Calculated properties

According to mBEEF, cubic Ba₂FeTaO₆ (barium iron tantalum oxide) (Fm-3m) (P4/mmm configuration, 100% heteroatomic pairs) (remark: not the ground state; doubtful: it includes the strain energy of another functional's geometry) has an E − E(P4/mmm order, 33% unlike pairs) of -31.41 meV atom⁻¹.